Calculations on Ca2ZrVO6 in P-1 with PBE+U yield a unit-cell parameter a of 5.536 Å, a b-axis length of 5.572 Å and a c-axis length of 9.668 Å. With GGA-PBEsol, we obtain for Pb4C3Ge in Amm2 (uniaxially strained by +2% along [001]) a unit-cell parameter a of 3.814 Å, a b-axis length of 7.900 Å, a c-axis length of 11.53 Å, a ρ_calc of 8.965 g/cc, an average distance from each atom to its closest neighbor of 2.358 Å and a shortest center-to-vertex distance in the Ge coordination polyhedron of 2.604 Å.